Computed values

[rVV10] TaFeTe2 (P3m1), spins up-up-down: largest on-site spin moment = 0.948 μ_B, energy difference E − E(ferromagnetic start) = -13.12 meV per Fe atom
[r2SCAN] IrSrBa2O6 (Fm-3m): largest on-site spin moment = 1.653 μ_B